First-principles data

PBE+D3(BJ) gives the (110) surface of orthorhombic tridymite (SiO2) (space group C2221) (13.2 Å film) an E_vac − E_VBM of 6.51 eV. Experimentally, SiO2 (amorphous) has an ionisation energy of 9.4 eV.
DFT-LDA gives the (110) surface of zinc-blende SiGe (space group F-43m) (7.9 Å film, hydrogen-capped) an E_vac − E_VBM of 4.70 eV.
HSE06+D3(BJ) predicts that In3PSb2 (010) (space group No. 44) (film 20.1 angstroms in thickness) has an E_vac − E_VBM of 4.92 eV.
GGA-PBE predicts that cubic CsO4Cl (001) (film 12.1 angstroms in thickness) has an E_vac − E_VBM of 6.98 eV.
LAK predicts that ferroelectric sodium nitrite (010) (film 13.6 angstroms in thickness) has an E_vac − E_VBM of 6.68 eV.
PBE+D3(BJ) predicts that a sheet of CaAsTe3 (space group No. 148) (number of layers: 1) has an E_vac − E_VBM of 5.51 eV.
DFT-LDA predicts that GaAlNAs (11-20) (space group No. 156) (film 3.6 angstroms in thickness) has an E_vac − E_VBM of 5.44 eV.
HSE06@PBE gives a sheet of SnGeSeTe (space group No. 26) (2-layer slab) (remark: doubtful) an E_vac − E_VBM of 4.50 eV.